First-principles data

[Tersoff (force field)] 4H-germanium in P6₃/mmc, (101̄0)-plane biaxial strain: +3%, cell clamped out of plane: strain energy = 22.66 meV per atom, average in-plane normal stress (+ tensile, − compressive) = 4.998 GPa
[PBE] Al6PAs3Sb2 in P3m1, +1.6% biaxial strain in the (10-10) plane: strain energy = 5.021 meV per atom, average in-plane normal stress (+ tensile, − compressive) = 1.989 GPa
[MACE-MPA-0 (machine-learned potential)] magnesium mercury zinc sulfide MgHgZnS₃ in P3m1, -2.4% biaxial strain parallel to (0001): strain energy = 8.416 meV per atom, average in-plane normal stress (+ tensile, − compressive) = -2.430 GPa
[LDA] Sn4S3Se in Imm2, -2% uniaxial strain along [100]: strain energy = 2.233 meV per atom, σ_uniaxial (tensile > 0) = -1.519 GPa
[PBE] platinum nickel germanide PtNiGe₂ in Pmc2₁, +1.2% biaxial strain parallel to (001) (remark: doubtful): strain energy = 2.419 meV per atom
[WC] zirconium beryllium silicide ZrBeSi in P6₃/mmc, (101̄0)-plane biaxial strain: +1.5%, cell clamped out of plane: strain energy = 6.192 meV per atom, average in-plane normal stress (+ tensile, − compressive) = 4.909 GPa
[PBEsol] rutile germanium dioxide in P4₂/mnm, +1% biaxial strain parallel to (001): strain energy = 1.956 meV per atom, average in-plane normal stress (+ tensile, − compressive) = 3.584 GPa
[MACE-MPA-0 (machine-learned potential)] AlN in Fm-3m, +2.4% shear strain between [001] and [110]: strain energy = 4.361 meV per atom, shear stress σ_s = 7.029 GPa
[MEAM (force field)] Pt-Cu compound PtCu₅ in C2/m, +1% [001] uniaxial strain: strain energy = 0.441 meV per atom, σ_uniaxial (tensile > 0) = 1.106 GPa
[PET-MAD-S 1.6 (machine-learned potential)] BaSrZrSnO₆ in F4̄3m, +2% biaxial strain parallel to (001): strain energy = 11.75 meV per atom, average in-plane normal stress (+ tensile, − compressive) = 6.383 GPa
[PBE] Ga₃B₂As₄Sb in R3m, +2% biaxial strain parallel to (0001): strain energy = 7.680 meV per atom, average in-plane normal stress (+ tensile, − compressive) = 2.858 GPa
[LDA] ZnGeN2 in P3m1, +1.6% uniaxial strain along [11-20]: strain energy = 1.878 meV per atom, σ_uniaxial (tensile > 0) = 3.317 GPa
[MACE-MPA-0 (machine-learned potential)] Mg-Cd compound MgCd₂ in C2/m, +1% biaxial strain parallel to (001): strain energy = 0.717 meV per atom, average in-plane normal stress (+ tensile, − compressive) = 0.522 GPa
[RPBE] zinc-blende CdS in F-43m, +1.5% uniaxial strain along [111]: strain energy = 1.228 meV per atom, σ_uniaxial (tensile > 0) = 0.977 GPa
[MACE-MPA-0 (machine-learned potential)] CuGaW2O8 in P2, -3% biaxial strain in the (001) plane: strain energy = 14.10 meV per atom, average in-plane normal stress (+ tensile, − compressive) = -6.801 GPa
[PBE] baddeleyite (zirconia), +0.75% biaxial strain parallel to (001): strain energy = 1.391 meV per atom, average in-plane normal stress (+ tensile, − compressive) = 2.684 GPa
[SevenNet-0 (machine-learned potential)] ZnIn₆GeN₈ in P3m1, [11̄00]–[0001] shear strain: +2.25%: strain energy = 1.094 meV per atom, shear stress σ_s = 1.037 GPa
[Stillinger-Weber (force field)] Cd3Zn3Se2Te4 in P3m1, +2% uniaxial strain along [1-100]: strain energy = 2.198 meV per atom, σ_uniaxial (tensile > 0) = 1.245 GPa
[PBEsol] potassium tellurite in P3̄, -4.5% biaxial strain parallel to (0001): strain energy = 20.48 meV per atom, average in-plane normal stress (+ tensile, − compressive) = -3.653 GPa
[LDA] CH in P3̄m1, [112̄0]–[11̄00] shear strain: +4.5%: strain energy = 10.34 meV per atom, shear stress σ_s = 12.10 GPa
[Stillinger-Weber (force field)] Cd₃SSeTe in P3m1, -2% biaxial strain parallel to (112̄0): strain energy = 7.270 meV per atom, average in-plane normal stress (+ tensile, − compressive) = -2.088 GPa
[rVV10] titanium niobium oxide Ti₃NbO₈ in P2/m, -1.5% biaxial strain parallel to (100): strain energy = 3.557 meV per atom, average in-plane normal stress (+ tensile, − compressive) = -3.900 GPa
[rev-vdW-DF2] ordered In₀.₇₅Ga₀.₂₅Se in P3m1, +1% biaxial strain parallel to (0001): strain energy = 1.315 meV per atom, average in-plane normal stress (+ tensile, − compressive) = 0.720 GPa
[r2SCAN] CuGaSiO₄ in Cc, -0.5% biaxial strain parallel to (001): strain energy = 0.324 meV per atom, average in-plane normal stress (+ tensile, − compressive) = -0.939 GPa
[PET-OMat-S (machine-learned potential)] HfTi3N4 in Cmmm, +3% biaxial strain in the (100) plane, other dimensions held: strain energy = 32.50 meV per atom, average in-plane normal stress (+ tensile, − compressive) = 16.16 GPa
[MACE-MPA-0 (machine-learned potential)] In₂GaAs₂Sb in Imm2, -0.75% biaxial strain parallel to (001): strain energy = 0.572 meV per atom, average in-plane normal stress (+ tensile, − compressive) = -0.412 GPa
[LDA] arsenic pentoxide in Fdd2, -1.2% biaxial strain parallel to (100): strain energy = 0.868 meV per atom, average in-plane normal stress (+ tensile, − compressive) = -0.816 GPa
[rigid-ion Morse (force field)] Li₄ZrTiSi₂O₁₀ in P4mm, +1.2% biaxial strain parallel to (001): strain energy = 3.067 meV per atom, average in-plane normal stress (+ tensile, − compressive) = 3.901 GPa
[PBEsol] Zn₄ZrSb₂As₂ in P4/mmm, (001)-plane biaxial strain: +3%, cell clamped out of plane (remark: doubtful): strain energy = 16.59 meV per atom
[MACE-MPA-0 (machine-learned potential)] Ba3HfTi2O9 in Cm, -0.75% biaxial strain in the (001) plane: strain energy = 1.330 meV per atom, average in-plane normal stress (+ tensile, − compressive) = -2.052 GPa
[PBE+D3] ordered AlP₀.₅Sb₀.₅ in P4̄m2, -1.2% [100] uniaxial strain: strain energy = 1.129 meV per atom, σ_uniaxial (tensile > 0) = -1.203 GPa
[CHGNet 0.3.0 (machine-learned potential)] zinc metasilicate in C2/m, (010)-plane biaxial strain: -2.4%, cell clamped out of plane: strain energy = 14.22 meV per atom, average in-plane normal stress (+ tensile, − compressive) = -10.27 GPa